Sn2GeSiS8 (Cmm2, orthorhombic) / DFT (LDA) / formation energy -0.30 eV/atom